Computed values

Crystal, Symmetry, System, Functional, Remark, Result
ZnCu2SiSSe3, Cm, "(010)-oriented surface, 3.8 Å thick film", DFT-PBEsol, -, electron affinity (EA) 3.7 eV
Al3In3Y2N8, P-4, -, TASK, -, calculated largest gap near EF 2.164 eV; calculated energy gap between occupied and unoccupied states 2.164 eV
InPt4Eu, F-43m, "point defect K_Eu, substituted fraction x = 1/4", DFT-HSE06, doubtful: it includes the strain energy of another functional's geometry, substitution energy 2.8 eV
Ga5Mn, I4/mcm, "point defect In_Ga (9-fold site), substituted fraction x = 1/20", WC, -, DOS near EF (about ±0.4 eV) 0.583 states/eV per atom; electron spin polarization in an energy window around EF -38.84 %; total spin magnetic moment of the cell 8.674 μ_B; maximum spin magnetic moment on a single atom 2.173 μ_B
MgScNi4, F-43m, "neutral Mg vacancy, 24-atom cell", DFT-PBEsol, -, DOS near EF (about ±0.4 eV) 0.859 states/eV per atom
TaGeSb, P4/nmm, -, DFT (LDA), -, DOS near EF (about ±0.2 eV) 0.327 states/eV per atom
PtCaSb, Pnma, "point defect Bi_Sb, substituted fraction x = 1/8", DFT-HSE06, -, substitution energy 0.6 eV
Ba2As, I4/mmm, "(100) surface, 7.4 Å film", DFT-PBEsol, -, mean NN distance 3.267 angstrom; separation of the film's two opposite outermost atomic planes 6.405 angstrom; smallest interatomic separation 3.096 angstrom
CoRh4, I4/m, -, DFT-HSE06, -, total magnetic moment per atom 0.8 μ_B/atom
Bi2SnBa2, Immm, "(001)-oriented surface, 10.2 Å thick film", DFT-r2SCAN, -, work function φ 1.4 eV
MgAu5As, P4/mmm, "Ag substituting for Au (10-fold site), 1 in 20", TM, doubtful: it includes the strain energy of another functional's geometry, substitution energy 0.0 eV
trirutile Cr2TeO6, -, "(001)-oriented surface, 13.7 Å thick film", DFT-HSE06, doubtful: the cell's symmetry or starting geometry may have kept it from a lower structure, total magnetic moment per atom 0.5 μ_B/atom
CuBa2LiP2, P-6m2, -, DFT-r2SCAN, -, atomic volume 24 A^3/atom
MgHfCuZn, F-43m, -, MACE-MPA-0 (machine-learned potential), -, longitudinal sound speed in the polycrystalline material 4.553 km s⁻¹; transverse sound velocity vt of the polycrystalline aggregate 2.616 km s⁻¹; θD from elastic constants 338.9 K
Si2GeSn, R3m, "point defect Bi_Sn (site 1 of 2), substituted fraction x = 1/8", DFT-PBEsol, -, substitution energy 1.1 eV
Sn2Pb2S3Te, Pmm2, -, DFT-r2SCAN, -, cell length a 4.247 angstrom; lattice parameter b 6.066 angstrom; unit-cell edge length c 8.722 angstrom; ρ 6.471 g cm⁻³; mean NN distance 2.873 angstrom; average distance d_avg from S to the 6 nearest atoms 3.021 angstrom